DFT results

According to WC, hexagonal Sc2Al [P63/mmc, no. 194] has an electronic DOS in a window of about ±0.2 eV centered on the Fermi energy of 1.328 states/eV per atom.
At the r²SCAN level, cubic Ag2Y [Fd-3m, no. 227] shows an electronic DOS in a window of about ±0.2 eV centered on the Fermi energy of 0.767 states/eV per atom.